Simulation summary

## clean monoclinic HfO₂(-111) slab, F atom (in C4F5; bonded to C, and to Hf of the surface) of reacted hexafluorobutadiene (split into C4F5 (on Hf and O) and F (on Hf)), θ = 0.76 nm⁻²
r2SCAN on r2SCAN+rVV10 geometries results
remark: other products may be lower
ground-state QTAIM charge of F: -0.66 e
F Bader charge (core-hole state, incl. hole charge): 0.02 e
change in adsorbate Bader electron population from the ground state to the core-hole state (overestimates electron transfer): 0.13

## hydroxylated α-Al₂O₃(0001) surface with 15.3 bridging OH groups per nm², F atom (in F5W; bonded to W; accepting an H bond from O; one of 4 alike) of the adsorbed product of the step O-H* + WF6 → O-WF5* + HF, θ = 0.73 nm⁻²
r2SCAN on r2SCAN+rVV10 geometries results
remark: the product may have lower forms
ground-state QTAIM charge of F: -0.64 e
F Bader charge (core-hole state, incl. hole charge): 0.04 e
change in adsorbate Bader electron population from the ground state to the core-hole state (overestimates electron transfer): 0.19
max–min spread in initial-state F 1s chemical shifts among like atoms: 0.09 eV